First-principles data

| Crystal | Symmetry | Case | Functional | Remark | Result |
|---|---|---|---|---|---|
| gamma′-TiCo3 | - | - | DFT (PBEsol) | doubtful: the k-mesh, or the interpolation on it, may be too coarse | density of states within about 0.4 eV of the Fermi energy 1.244 states/eV per atom; spin polarisation near the Fermi level -42.84 %; maximum spin magnetic moment on a single atom 0.948 μB |
| orthorhombic LaZrCu | Cmcm | - | SOGGA | doubtful: it includes the strain energy of another functional's geometry | formation enthalpy 0.00 eV/atom |
| PdAg3 | Pmmn | (100) surface, 7.0 Å film | BLYP | - | surface energy σ 0.64 J/m2 |
| orthorhombic FeCoNi3 | Cmcm | - | BEEF-vdW | - | total magnetic moment per atom 1.25 Bohr magnetons per atom |